Simulation summary

VSSe, sheet, two layers, parallel, Se over S by PBE+D3(BJ) → magnetic moment per atom 0.2 Bohr magnetons per atom